DFT results

Crystal & Space group & Case & Functional & N(E) within ~0.4 eV of E_F [states/eV per atom] \\
\hline
Ti6RuAlC4 & P-6m2 & Si substituting for Al, 1 in 4 & DFT-HSE06 & 0.284 \\